Computed values

crystal & space group & system & theory & lowest q = 0 optical phonon frequency ν$_{opt}$ (minus sign if imaginary) [cm^-1] \\
\hline
TiAl3-type TaPt$_3$ & - & - & MACE-MPA-0 (machine-learned potential) & 88.95 \\
monoclinic Mg$_2$Si$_2$PSbAs$_2$ & C2 & - & r2SCAN & 79.53 \\
TlHf$_2$N & P6$_3$/mmc, #194 & - & PBEsol & 43.42 \\
MgBeZn2S4 & P3m1 & - & PET-OMat-S (machine-learned potential) & 58.40 \\
cubic Rb$_3$TeF & Pm$\bar{3}$m & +3% biaxial strain in the (001) plane, other dimensions held & PBEsol & 40.46 \\
CaMgZn2Al & I-4m2 & - & HSE03 & 102.8 \\
CuBiSe2 & R3m & - & PBEsol & 50.72 \\
orthorhombic TaW$_3$Mo$_4$ & Pmmm & on the lattice of TaNb3Mo4 & PET-OMat-S (machine-learned potential) & 91.84 \\